First-principles data

* V2S3(10-11) surface in R-3c, #167, 4.6-Å-thick slab: TM density of states within about 0.2 eV of the Fermi level 0.489 states/eV per atom, spin polarisation near the Fermi level -27.81 %, largest spin moment on one atom 1.317 μB
* CuInSn2 in P4/mmm, #123: HSE06 density of states within about 0.2 eV of the Fermi level 0.372 states/eV per atom
* MgAl2B6 in P6/mmm, (10-10) surface, 18.2 Å film: PBEsol density of states within about 0.2 eV of the Fermi level 0.143 states/eV per atom
* Hf2TaSi2, film with its surfaces parallel to the (100) planes, thickness ≈ 14 Å, indices referred to the ordered cell: r²SCAN density of states within about 0.2 eV of the Fermi level 0.622 states/eV per atom
* Ba2PtNi in R3m, (11-20) surface, 4.3 Å film: LDA density of states within about 0.2 eV of the Fermi level 1.067 states/eV per atom
* Ca3La4(101) surface in I4/mmm, #139, 7.4-Å-thick slab: r²SCAN (remark: doubtful) density of states within about 0.2 eV of the Fermi level 1.513 states/eV per atom
* Ba2PdGa2 in C2/m, #12: PBEsol density of states within about 0.2 eV of the Fermi level 0.766 states/eV per atom
* SrMnSb2(101) surface in P4/nmm, #129, 8.1-Å-thick slab: HSE06 (remark: not the ground state) density of states within about 0.2 eV of the Fermi level 0.281 states/eV per atom, spin polarisation near the Fermi level 1.69 %, largest spin moment on one atom 3.773 μB
* Co2ZnAl3(101) surface in P4/mmm, #123, 10.9-Å-thick slab: PBEsol density of states within about 0.2 eV of the Fermi level 0.577 states/eV per atom, spin polarisation near the Fermi level -0.34 %, largest spin moment on one atom 0.514 μB
* Sc5CO5(100) surface in C2/m, #12, 9.4-Å-thick slab: AM05 density of states within about 0.2 eV of the Fermi level 0.388 states/eV per atom
* TaNb2Co9, (0001) film, about 12 Å thick (on the ordered crystal's own axes), with Al for the outermost Co: HSE06 density of states within about 0.2 eV of the Fermi level 0.288 states/eV per atom, spin polarisation near the Fermi level 9.19 %, largest spin moment on one atom 1.605 μB
* La2Pd6B in R-3m, (0001) surface, 5.1 Å film: r2SCAN+SOC density of states within about 0.2 eV of the Fermi level 0.361 states/eV per atom